Computed values

crystal	space group	method	atomic volume [Å3/atom]
In5TlS6	P21/m, #11	r²SCAN+rVV10	25